Computed values

* I atom transfer from adsorbed MoI₄ to the Si-terminated (112) surface of tetragonal MoSi₂, leaving MoI₃*: optB88-vdW//rev-vdW-DF2 (remark: the same calculation in rev-vdW-DF2 missed its lab check; it probably has a faster way to split; no saddle, as the path falls straight to the products; further bonds break past the saddle) ΔE_max of the proposed path vs. adsorbed reactant 0.00 eV, top of the proposed energy profile, with the gas-phase reactant as the zero of energy -3.39 eV